At the r2SCAN+rVV10 and r2SCAN level, Ag$_{2}$In$_{2}$STe$_{3}$ (C2) (remark: signs depend on the cell's orientation) shows a piezoelectric strain constant d34 of 5.9 pC/N and a piezoelectric strain constant d36 of 4.3 pC/N.
At the r2SCAN+U level, Rb$_{3}$MnO$_{3}$ (rubidium manganese oxide) (P2$_{1}$/c) (evaluated at temperature T = 300 K) shows a cubic anharmonic force as a percentage of the harmonic force at classical thermal displacements of 23, a Γ$_{4ph}$ as a percentage of Γ$_{total}$ for heat-carrying phonons of 9 and a percentage contribution of tunneling to thermal conductivity of 24.
At the DFT (r2SCAN) level, TiNiSi-type CoGeMn (evaluated at temperature T = 600 K) shows a cubic anharmonic force as a percentage of the harmonic force at classical thermal displacements of 25, a Γ$_{4ph}$ as a percentage of Γ$_{total}$ for heat-carrying phonons of 11 and a percentage contribution of tunneling to thermal conductivity of 12.
According to r2SCAN+U+rVV10, iron diiodide (FeI$_{2}$) (C2/m) (evaluated at temperature T = 300 K) has a κ$_{lat}$ of 1.8 W m⁻¹ K⁻¹, a lattice contribution to thermal conductivity in the isotopically pure limit of 1.8 W m⁻¹ K⁻¹, a phonon thermal conductivity κ$_{ph}$ in grains of size 100 nm of 1.5 W m⁻¹ K⁻¹, a lattice component of thermal diffusivity of 1.4 mm²/s, a heat capacity at constant volume (C$_{v}$) of 1.25 MJ/(m³ K) and a heat-capacity-weighted mean anharmonic linewidth relative to frequency (%) of 4.1.
At the HSE06+SOC level, electron transport in NaInSe$_{2}$ (sodium indium selenide) (R$\bar{3}$m) shows a thermopower at 900 K for a doping level of 1e+18 cm⁻³ of -610 uV/K, a thermopower at 900 K for a doping level of 1e+19 cm⁻³ of -413 uV/K, a thermopower at 900 K for a doping level of 1e+20 cm⁻³ of -223 uV/K and a thermopower at 900 K for a doping level of 1e+21 cm⁻³ of -77 uV/K.
According to DFT (r2SCAN), delta′-dititanium nitride (I4$_{1}$/amd) has an intraband plasma frequency Ω$_{p}$ of 3.1 eV, an rms electron speed at E$_{F}$ of 0.33 ×10⁶ m/s, a ħω_ln of 26 meV, an α²F(ω)/ω-weighted RMS phonon energy of 37 meV, a product λ⟨ω²⟩ of electron-phonon coupling strength and mean-square phonon energy of 460 meV² and a median phonon energy weighted by α²F(ω)/ω of 26 meV.
At the r2SCAN and r2SCAN+rVV10 level, AsMg$_{2}$P$_{3}$Sn$_{2}$ (C2) (remark: signs depend on the cell's orientation) shows an ionic contribution to the electro-optic coefficient r$_{32}$ of 0.32 pm/V, an ionic contribution to the electro-optic coefficient r$_{43}$ of 0.44 pm/V, an ionic contribution to the electro-optic coefficient r$_{12}$ of -0.53 pm/V, an ionic contribution to the electro-optic coefficient r$_{61}$ of -0.62 pm/V, an ionic contribution to the electro-optic coefficient r$_{41}$ of 0.33 pm/V and an ionic contribution to the electro-optic coefficient r$_{52}$ of 0.28 pm/V.
At the r2SCAN+rVV10 level, K$_{2}$MgZr$_{2}$Se$_{6}$ (potassium magnesium zirconium selenide) (C2/m) (evaluated at temperature T = 300 K) shows an ω at 50% κ$_{ph}$ accumulation of 41 cm-1 and an ω at 90% κ$_{ph}$ accumulation of 124 cm-1.
At the r2SCAN+rVV10 and r2SCAN level, Ag$_{3}$NbSe$_{4}$ (silver niobium selenide) (P$\bar{4}$3m) (remark: signs depend on the cell's orientation) shows a piezoelectric strain constant d14 of -10.7 pC/N.
According to r2SCAN+SOC, valence-band holes in hexagonal lanthanum sesquioxide (P$\bar{3}$m1) has a thermopower at 600 K for a doping level of 1e+18 cm⁻³ of 835 uV/K, a thermopower at 600 K for a doping level of 1e+19 cm⁻³ of 637 uV/K, a thermopower at 600 K for a doping level of 1e+20 cm⁻³ of 439 uV/K and a thermopower at 600 K for a doping level of 1e+21 cm⁻³ of 243 uV/K.
At the DFT (r2SCAN) level, Ba$_{2}$KO$_{15}$P$_{5}$ (Pc) shows a highest longitudinal-optic (LO) polar mode frequency of 1309 cm-1.
At the r2SCAN+U level, elpasolite Cl$_{6}$Cs$_{2}$NaU (remark: has imaginary modes) shows a largest imaginary phonon frequency of -27 cm-1 and an ω$_{max}$ of 284 cm-1.
According to DFT (r2SCAN), BaO$_{6}$Se$_{2}$Zn (P2$_{1}$/c) has a c$_{v}$ at 298 K of 0.428 J/g·K.
At the PBEsol+SOC level, La$_{2}$NiPt$_{3}$Si$_{4}$ (lanthanum nickel platinum silicide) (P$\bar{4}$m2) shows a T$_{c}$ (μ* = 0.10) of 4.7 K and a T$_{c}$ (μ* = 0.16) of 2.5 K.
At the DFT (r2SCAN) level, Y$_{4}$Zr$_{3}$O$_{12}$ (yttrium zirconium oxide) (P1) shows a one-dimensional rms displacement of Y atoms at 298 K of 0.064 Å, a one-dimensional rms displacement of Zr atoms at 298 K of 0.062 Å and a one-dimensional rms displacement of O atoms at 298 K of 0.078 Å.
According to r2SCAN+SOC, valence-band holes in AsCaMgPSr (Cmc2$_{1}$) has a maximum PF/τ at room temperature of 5.3 ×10¹⁰ W/(m K² s), a maximum PF/τ at 600 K of 17 ×10¹⁰ W/(m K² s) and a maximum PF/τ at 900 K of 29 ×10¹⁰ W/(m K² s).